(11-20) Ti2Cr2C3N surface (R-3m), 4.4 Å film / HISS / calculated band gap 0.00 eV
zinc titanium nitride (Pna2_1), vanadium at the titanium position, 1 in 8 / HSE06 hybrid DFT / calculated gap between filled and empty levels 2.018 eV / net spin moment of the cell 1 μB / largest spin moment on one atom 0.806 μB
Ba3Au4, thin (010)-oriented layer, about 12 Å thick / HSE06 hybrid DFT (remark: doubtful: this k-mesh is coarse for a metal) / work function 2.50 eV
InAlPSb (P21/m), neutral Al vacancy, 32-atom cell, from the pure elements / MS0 (remark: doubtful: it includes the strain energy of another functional's geometry) / formation energy 1.83 eV
Pd3In (Pm-3m), Rh substituting for Pd, 1 in 24 / HSE06 hybrid DFT / substitution energy 0.95 eV
(001) Mg4VO5 surface (I4/m), 6.4 Å film / HSE06 hybrid DFT (remark: not the ground state) / ionization potential 2.90 eV
Sn5Te6 (C2/m) / DFT (PBEsol) / density of states within about 0.4 eV of the Fermi level 0.485 states/eV per atom / shear modulus (Hill average) 15.29 GPa / Young's modulus (Hill average) 40.09 GPa / Poisson's ratio (Hill average) 0.310 / longitudinal speed of sound in a polycrystal 2.928 km/s / transverse speed of sound in a polycrystal 1.535 km/s
YScAgIn (F-43m), neutral antisite yttrium on the indium sublattice, 32-atom cell, from the pure elements / r2SCAN meta-GGA / formation energy 3.09 eV
Li2ReBr6 (P-31m), 2D slab, 2 layers / HISS (remark: not the ground state) / electron affinity 4.45 eV
HgZn2S2Se (R3m), neutral sulfur self-interstitial, 24-atom cell, from the pure elements / DFT-LDA (remark: doubtful: it includes the strain energy of another functional's geometry) / formation energy 2.21 eV
(001) CrAu8Ag2 surface (P-1), 7.6 Å film / r2SCAN meta-GGA (remark: not the ground state; doubtful: it includes the strain energy of another functional's geometry) / surface energy 1.10 J/m2
Nb3Ru5B2 (P4/mbm), neutral Nb-on-Ru antisite (4-fold site), 40-atom cell / DFT (PBEsol) / density of states within about 0.4 eV of the Fermi level 0.378 states/eV per atom
Pt2CuZn (R-3m), (11-20) surface, 6.9 Å film / r2SCAN meta-GGA / work function 4.67 eV
BaSr2CrF8 (P-1) / HLE16 / largest spin moment on one atom 3.917 μB
Nb2Co3Zn2 (R-3m) / MACE-MPA-0 (machine-learned potential) / lowest optical phonon at the zone centre (negative if imaginary) 106.9 cm⁻¹
(100) NbNi8 surface (I4/mmm), 3.7 Å film / optB86b-vdW+SOC (remark: doubtful: it includes the strain energy of another functional's geometry) / surface energy 2.73 J/m2
HgC4N2H4Br2 (C2/m), neutral bromine vacancy defect, 26-atom cell, from the pure elements / vdW-DF-cx (remark: doubtful: it includes the strain energy of another functional's geometry) / formation energy 2.29 eV
TiVMo6 (P4/mmm), tungsten at the vanadium position, 1 in 4 / vdW-DF3-opt1 / density of states within about 0.4 eV of the Fermi level 0.632 states/eV per atom
Co2Hf3Si4 (C2/m) / DFT (PBEsol) / bulk modulus 179 GPa
ordered Cd0.5Zn0.5Se0.5Te0.5 (Pmm2) / rSCAN / calculated widest gap near the Fermi level 0.970 eV / calculated gap between filled and empty levels 0.970 eV
(110) MgLaSi2 surface (I4_1/amd), 4.5 Å film / HSE06 hybrid DFT / work function 3.49 eV
TiCo2Al5 (I4/mmm) / HSE12s / density of states within about 0.4 eV of the Fermi level 0.242 states/eV per atom
(10-10) Y3AsS2 surface (P-3m1), 10.2 Å film / HSE06 hybrid DFT / calculated band gap 0.00 eV
(10-10) CaIr2RhAl4 surface (R-3m), 3.6 Å film / PBEsol+DMFT / calculated band gap 0.00 eV